Computed values

diamond cubic Si (space group Fd-3m), Pt on Si's site, charge -1, spin 1/2, about C1 symmetry, nucleus: Si with 1 Pt at 2.31 Å and 3 Si at 2.31 to 2.41 Å, 2.31 Å from the atom with the most spin by PBEsol on HSE06 geometries (remark: not the lowest state that a search found; the ground state is unsure; rough, as it's sensitive to the k-mesh; the isotropic part lacks core polarization) => A_iso(²⁹Si) 8.47 MHz, silicon-29 dipolar hyperfine coupling constant (A∥ − A_iso)/2 0.47 MHz
4H-SiC (space group P63mc), As on Si's site next to a vacancy of C, 4H polytype, charge 0, spin 1/2, on the hexagonal site of Si and the quasi-cubic site of C, about Cs symmetry, nucleus: Si with 4 C at 1.88 to 1.90 Å, 3.06 Å from the atom with the most spin, mean of 2 alike by r2SCAN on HSE06 geometries (remark: the isotropic part lacks core polarization) => A_iso(²⁹Si) -29.7 MHz, silicon-29 dipolar hyperfine coupling constant (A∥ − A_iso)/2 -2.94 MHz
beta-silicon nitride, Cr dopant on a Si site, charge -2, spin 2, about Cs symmetry, nucleus: Si with 4 N at 1.64 to 1.76 Å, 2.93 Å from the atom with the most spin, mean of 2 alike by DD-PBE0 on HSE06 geometries (remark: the isotropic part lacks core polarization) => A_iso(²⁹Si) -6.16 MHz, silicon-29 dipolar hyperfine coupling constant (A∥ − A_iso)/2 -0.49 MHz
low quartz (silica), Os dopant on a Si site, charge +1, spin 1/2, about C2 symmetry, nucleus: Si with 4 O at 1.59 to 1.67 Å, 3.15 Å from the atom with the most spin, mean of 2 alike by DD-PBE0 on HSE06 geometries (remark: the isotropic part lacks core polarization) => A_iso(²⁹Si) -10.8 MHz, silicon-29 dipolar hyperfine coupling constant (A∥ − A_iso)/2 -1.47 MHz